crystal, space group, case, functional, lowest optical phonon at the zone centre (negative if imaginary) [cm⁻¹]
F6 Rh1 Zn1, #148, +1.6% biaxial strain in the (0001) plane, r2SCAN, 131.2
As1 Ga1 In2 N2, #156, +3% shear strain between [1-100] and [11-20], PBEsol, 55.18